We ran r2SCAN+rVV10 on a-Si0.65N0.35 (ρ = 2.270 g/cm³) (remark: a learned potential made the glass) and found that its vibrational specific heat (harmonic, T = 100 K) is 0.234 J/g·K, its vibrational specific heat (harmonic, T = 150 K) is 0.400 J/g·K, its vibrational specific heat (harmonic, T = 200 K) is 0.537 J/g·K, its vibrational specific heat (harmonic, T = 250 K) is 0.645 J/g·K, its vibrational specific heat (harmonic, T = 300 K) is 0.728 J/g·K and its vibrational specific heat (harmonic, T = 400 K) is 0.842 J/g·K.

When a-Te63Sb19Ge18 is calculated with r2SCAN+rVV10 (remark: a learned potential made the glass), the vibrational specific heat (harmonic, T = 500 K) is 0.212 J/g·K and the vibrational specific heat (harmonic, T = 600 K) is 0.212 J/g·K.

When a-Si0.73Al0.27O0.52N0.89 is calculated with r2SCAN+rVV10 (remark: a learned potential made the glass), the vibrational specific heat (harmonic, T = 500 K) is 0.971 J/g·K and the vibrational specific heat (harmonic, T = 600 K) is 1.04 J/g·K.

When amorphous W68Zr32 is calculated with r²SCAN (remark: a learned potential made the glass), the vibrational specific heat (harmonic, T = 500 K) is 0.159 J/g·K and the vibrational specific heat (harmonic, T = 600 K) is 0.160 J/g·K.

We ran r2SCAN+rVV10 on a-Te51Ge25As24 (remark: a learned potential made the glass) and found that its vibrational specific heat (harmonic, T = 500 K) is 0.243 J/g·K and its vibrational specific heat (harmonic, T = 600 K) is 0.244 J/g·K.

We ran r2SCAN+rVV10 on a-TiO2-Nb2O5-La2O3 (21.3 mol% Nb2O5 and 12 mol% La2O3, balance TiO2) (remark: a learned potential made the glass) and found that its vibrational specific heat (harmonic, T = 500 K) is 0.605 J/g·K and its vibrational specific heat (harmonic, T = 600 K) is 0.627 J/g·K.

We ran r2SCAN+rVV10 on a-Se49Sb34Ge17 (remark: a learned potential made the glass) and found that its vibrational specific heat (harmonic, T = 500 K) is 0.266 J/g·K and its vibrational specific heat (harmonic, T = 600 K) is 0.267 J/g·K.

When a-SiO2-GeO2-B2O3 (25.8 mol% GeO2 and 7.5 mol% B2O3, balance SiO2) is calculated with r2SCAN+rVV10 (remark: a learned potential made the glass), the vibrational specific heat (harmonic, T = 100 K) is 0.251 J/g·K, the vibrational specific heat (harmonic, T = 150 K) is 0.381 J/g·K, the vibrational specific heat (harmonic, T = 200 K) is 0.489 J/g·K, the vibrational specific heat (harmonic, T = 250 K) is 0.580 J/g·K, the vibrational specific heat (harmonic, T = 300 K) is 0.657 J/g·K and the vibrational specific heat (harmonic, T = 400 K) is 0.774 J/g·K.